[r2SCAN meta-GGA] Nb24TiLa7O72 (#1): formation energy = -3.08 eV per atom
[r2SCAN+rVV10] Sm2As4O9 (#2): formation energy = -2.27 eV per atom
[r2SCAN+U] Ni15Ti4O24 (P-3m1): formation energy = -1.79 eV per atom
[r2SCAN meta-GGA] ZrZnN2 (#33): formation energy = -1.06 eV per atom
[r2SCAN meta-GGA] Co6Ge2Si (#38): formation energy = -0.05 eV per atom
[r2SCAN meta-GGA] Ta6C3N (R3): formation energy = -0.76 eV per atom
[r2SCAN meta-GGA] HfIrGa (P-62m): formation energy = -0.92 eV per atom
[r2SCAN meta-GGA] In2TeSe4 (#1), no spin: formation energy = -0.43 eV per atom
[r2SCAN meta-GGA] SiTe (#36): formation energy = -0.03 eV per atom
[r2SCAN meta-GGA] potarite (HgPd): formation energy = -0.23 eV per atom; vs expt.: formation enthalpy = -11.3 kcal/mol
[DFT (PBEsol)] RhNiSb6 (#12): formation energy = -0.27 eV per atom
[r2SCAN meta-GGA] AgGe32Si31 (P-43m): formation energy = 0.05 eV per atom
[r2SCAN meta-GGA] Ti32Ga7N24S (#187), no spin: formation energy = -1.64 eV per atom
[r2SCAN meta-GGA] GaZn3O3N (#156): formation energy = -1.39 eV per atom
[HSE06 hybrid DFT] Bi3Al5O12 (Ia-3d): formation energy = -2.34 eV per atom
[r2SCAN meta-GGA] Sc4CS2 (#65): formation energy = -1.49 eV per atom